When a Zn atom (bonded to 4 O; 3.07 Å from the defect) at interstitial H (charge +1; as a hydroxyl; nearest metals Zn at 2.3 Å, In at 2.5 Å, Zn at 2.8 Å, In at 2.9 Å and Zn at 3.1 Å) in melt-quenched amorphous InGaZnO4 (quench rate 270 K/ps) is calculated with HSE06 on r2SCAN geometries (remark: such values missed their lab check; a learned potential made the glass), the ⁶⁷Zn quadrupole coupling C_Q (eQV_zz/h) is -21.2 MHz.